Computed values

Crystal & Case & Functional & Remark & ΔE of ligand uptake [eV] \\
\hline
α-AlF$_3$(01-12), 5c site & reaction AlCl2* + F* + HCl(g) → AlCl3* + HF(g) at a top Al atom (originally bonded to 5 F), simulation cell with a 1.92 nm² cross-section parallel to the surface & rev-vdW-DF2//r2SCAN+rVV10 & not checked against measurements; a state may be metastable & 1.40 \\
pristine monoclinic HfO$_2$(-111) & reaction Hf(acac)3* + Hacac(g) → Hf(acac)4* + H* (on O) at a top Hf atom (originally bonded to 6 O), simulation cell with a 1.31 nm² cross-section parallel to the surface & HSE06-D3(BJ)//r2SCAN+rVV10 & not checked against measurements; a state may be metastable; crowded by its periodic images & -0.64 \\
surface-fluorinated α-Al$_2$O$_3$(0001), 10.2 F nm⁻² & reaction AlBr2* + F* + SiBr4(g) → AlBr3* + SiFBr3(g) at a top Al atom (originally bonded to 3 F and 3 O), 1.37 nm² cell of a rebuilt version of the surface & r2SCAN+rVV10 & not checked against measurements; a state may be metastable; the starting site has a lower form; the surface has many rebuilt forms, and lower ones may exist & -0.07 \\
fluorinated rutile SnO2(110), with 9.3 F per nm² & reaction Sn(acac)2* + F* + Hacac(g) → Sn(acac)3* + HF(g) at a top Sn atom (originally bonded to 5 O and 1 F), 1.29 nm² cell & RPBE//r2SCAN+rVV10 & not checked against measurements; a state may be metastable; crowded by its periodic images; sensitive to the slab's thickness & 0.61 \\
am-HfO$_2$ with 6.7 F per nm² of surface & reaction HfBr3* + F* + HBr(g) → HfBr4* + HF(g) at a top Hf atom (originally bonded to 5 F and 1 O), simulation cell with a 1.19 nm² cross-section parallel to the surface & rev-vdW-DF2//r2SCAN+rVV10 & not checked against measurements; a state may be metastable; one patch of a glass that a learned potential made; the surface is metastable, as it has a lower form & 0.21 \\
β-ZrF$_4$ (-111) facet & reaction Zr(py)* + pyridine(g) → Zr(py)2* (py = pyridine) at a top Zr atom (originally bonded to 6 F), simulation cell with a 1.80 nm² cross-section parallel to the surface & HSE06-D3(BJ)//r2SCAN+rVV10 & not checked against measurements; a state may be metastable & -1.03 \\
CuCl$_2$ surface with (001) orientation & reaction Cu* + N2H4(g) → Cu(N2H4)* at a top Cu atom (originally bonded to 4 Cl), simulation cell with a 1.67 nm² cross-section parallel to the surface & RPBE//r2SCAN+rVV10 & not checked against measurements; a lower magnetic state may exist; a state may be metastable; its electronic state is in doubt & -0.02 \\
HfF$_4$ surface with (100) orientation & reaction Hf* + F* + SiBr4(g) → HfBr* + SiFBr3(g) at a top Hf atom (originally bonded to 6 F), simulation cell with a 1.52 nm² cross-section parallel to the surface & RPBE//r2SCAN+rVV10 & not checked against measurements & -0.06 \\
LaF$_3$ surface with (0001) orientation & reaction La* + F* + Zn(C2H5)2(g) → La(C2H5)* + ZnF(C2H5)(g) at a top La atom (originally bonded to 9 F), simulation cell with a 1.33 nm² cross-section parallel to the surface & rev-vdW-DF2//r2SCAN+rVV10 & not checked against measurements & 1.68 \\
amorphous AlOF & reaction AlCl* + F* + SiCl4(g) → AlCl2* + SiFCl3(g) at a top Al atom (originally bonded to 4 F and 2 O), 1.39 nm² cell of a rebuilt version of the surface & RPBE//r2SCAN+rVV10 & not checked against measurements; a state may be metastable; one site of one small amorphous model & 0.13 \\
CoCl$_2$ surface with (10-14) orientation & reaction Co(CH3CN)* + CH3CN(g) → Co(CH3CN)2* at a top Co atom (originally bonded to 5 Cl), simulation cell with a 1.49 nm² cross-section parallel to the surface & rev-vdW-DF2//r2SCAN+rVV10 & not checked against measurements & -0.60 \\
fluorinated In$_2$O$_3$(111) surface of the bixbyite phase at a F coverage of 3.4 nm⁻² & reaction In* + F* + Hhfac(g) → In(hfac)* + HF(g) at a top In atom (originally bonded to 3 O and 3 F), simulation cell with a 1.78 nm² cross-section parallel to the surface & ωB97M-V//r2SCAN+rVV10 & not checked against measurements; a state may be metastable & -0.11 \\
NiCl2(10-14) & reaction Ni(NMe3)* + NMe3(g) → Ni(NMe3)2* at a top Ni atom (originally bonded to 5 Cl), 1.44 nm² cell & RPBE//r2SCAN+rVV10 & not checked against measurements & 1.24 \\
InF3(01-12) & reaction InCl2* + F* + HCl(g) → InCl3* + HF(g) at a top In atom (originally bonded to 6 F), 1.17 nm² cell & rev-vdW-DF2//r2SCAN+rVV10 & not checked against measurements; a state may be metastable & 0.05 \\
HfF$_4$(100) with one added HfF$_4$ unit & reaction Hf(acac)3* + F* + Hacac(g) → Hf(acac)4* + HF(g) at the added Hf atom (originally bonded to 6 F), simulation cell with a 1.52 nm² cross-section parallel to the surface & rev-vdW-DF2//r2SCAN+rVV10 & not checked against measurements; a state may be metastable; crowded by its periodic images & 0.68 \\
LiF surface with (100) orientation & reaction Li* + F* + Sn(acac)2(g) → Li(acac)* + SnF(acac)(g) at a top Li atom (originally bonded to 5 F), simulation cell with a 1.18 nm² cross-section parallel to the surface & r2SCAN+rVV10 & not checked against measurements & 0.81 \\